First-principles data

tetragonal ordered Mg0.2Zn0.8Pt(110) surface (#123), d_slab = 8.1 Å by r2SCAN -> DOS near EF (about ±0.2 eV) 0.330 states/eV per atom
monoclinic TiSn2TaSe8 (#12), neutral interstitial tin, 24-site supercell, all Δμ = 0 relative to the elemental phases by HSE06+D3(BJ) (remark: doubtful: it includes the strain energy of another functional's geometry) -> defect formation enthalpy ΔHf 0.26 eV
cubic MgYPdAu (#216) by WC -> DOS near EF (about ±0.2 eV) 0.580 states/eV per atom, average electron speed at the Fermi level 6.851 10⁵ m/s
tetragonal ScMn2Ga4(101) surface (#139), d_slab = 11.9 Å by r2SCAN -> surface energy γ 1.07 J m⁻²
tetragonal Mg3WRh4 (#139) by r2SCAN -> DOS near EF (about ±0.4 eV) 0.365 states/eV per atom
tetragonal SrRuIrSi2(100) surface (#119), d_slab = 10.4 Å by HSE06 -> DOS near EF (about ±0.2 eV) 0.377 states/eV per atom
orthorhombic ordered Cd0.75Zn0.25S (#38), neutral cadmium vacancy (site 1 of 2), 32-atom supercell by r2SCAN+D3(BJ) (remark: doubtful: the moment doesn't fit the electron count, so bands are partly filled on this k-mesh) -> total magnetic moment per cell 1.605 Bohr magnetons, maximum local spin moment 0.262 Bohr magnetons
tetragonal In4BiTe2 (#141), sulfur at the tellurium position, substitution level 1/8 by r2SCAN -> ΔE_sub -0.26 eV
tetragonal Ca5Ge3 (#140), silicon at the germanium position (8-fold site), substitution level 1/12 by HSE06 -> DOS near EF (about ±0.4 eV) 0.397 states/eV per atom
orthorhombic Al3BP3As (#25), selenium at the arsenic position, substitution level 1/4 by r2SCAN (remark: doubtful) -> total magnetic moment per cell 0.295 Bohr magnetons, maximum local spin moment 0.008 Bohr magnetons
Zr2VSe6, 2D sheet by r2SCAN -> lattice constant a 6.400 Å, thickness t measured between outermost atomic centres 3.103 Å
M-YTaO4, copper at the tantalum position, dopant: Cu, 25% by PBEsol+SOC -> total magnetic moment per cell 1.998 Bohr magnetons, maximum local spin moment 0.525 Bohr magnetons, max. abs. orbital moment on a single atom 0.028 Bohr magnetons
monoclinic BaHfP2O8 (#12), arsenic at the phosphorus position, substitution level 1/6 by r2SCAN (remark: doubtful) -> ΔE_sub 4.15 eV
rhombohedral Zr2TaMoC4(11-20) surface (#160), d_slab = 4.8 Å by PBEsol -> DOS near EF (about ±0.2 eV) 0.493 states/eV per atom
TiCoP (Pnma), (001) surface, 10.2 Å film by PET-OMAD-S (machine-learned potential) -> surface energy γ 2.73 J m⁻²
tetragonal MgNi2In (#123), lithium at the magnesium position, substitution level 1/8 by BEEF-vdW -> ΔE_sub 0.37 eV
orthorhombic K4IBrCl2F4 (#38) by HSE06 -> mean interatomic distance between iodine and its 2 nearest neighbouring atoms 2.366 Å
Hg3Zn2Te5 (I-4m2), (100) surface, 6.7 Å film by PBEsol -> surface energy γ 0.25 J m⁻²
tetragonal Rh4Pt5Zn(110) surface (#123), d_slab = 3.9 Å by HSE06 (remark: doubtful: it includes the strain energy of another functional's geometry) -> surface energy γ 2.22 J m⁻²
cubic AgZn4In (#216), cadmium at the zinc position, substitution level 1/16 by PET-OMAD-S (machine-learned potential) -> ΔE_sub 0.29 eV
orthorhombic UWC2(001) surface (#62), d_slab = 11.0 Å by PBEsol+SOC -> DOS near EF (about ±0.2 eV) 1.324 states/eV per atom
hexagonal BaCuSb(11-20) surface (#194), d_slab = 9.1 Å by WC -> E_vac − E_VBM 3.26 eV
triclinic ordered BTe0.5Se0.5S (#2) by rVV10 -> electron effective mass 1.23 m₀
monoclinic FePd2Ni6 (#12) by PBEsol -> DOS near EF (about ±0.2 eV) 1.125 states/eV per atom, degree of spin polarisation around EF -70.14 %, Hill-averaged shear modulus GH 92.67 GPa, Hill Young's modulus EH 243.2 GPa, maximum local spin moment 2.938 Bohr magnetons, VRH Poisson's ratio 0.312
Y3Ru2In (P4/mmm), Pb substituting for In, 1 in 4 by r2SCAN+SOC -> DOS near EF (about ±0.4 eV) 0.485 states/eV per atom
Sc3AlO6 (C2/m), neutral Sc vacancy (6-fold site), 40-atom cell by r2SCAN+rVV10 -> total magnetic moment per cell 1.002 Bohr magnetons, maximum local spin moment 0.630 Bohr magnetons
SrNiO3 (P63mc), (10-10) surface, 18.5 Å film by HSE06 -> E_vac − E_VBM 5.46 eV
monoclinic Ti2Ta3Si4 (#14) by rMS-RPBEl -> computed Eg 0.00 eV
tetragonal BaPd2P (#141), gold at the palladium position, substitution level 1/16 by r2SCAN -> ΔE_sub 0.08 eV
cubic Ca2BiO4 (#227), neutral calcium vacancy, 56-site supercell, all Δμ = 0 relative to the elemental phases by MACE-MPA-0 (machine-learned potential) -> defect formation enthalpy ΔHf 7.19 eV
hexagonal In3Ga4Ge2(10-10) surface (#189), d_slab = 18.8 Å by SG4 (remark: doubtful: it includes the strain energy of another functional's geometry) -> surface energy γ 0.65 J m⁻²
LaZnSi (I41md) by optB86b-vdW -> DOS near EF (about ±0.2 eV) 0.730 states/eV per atom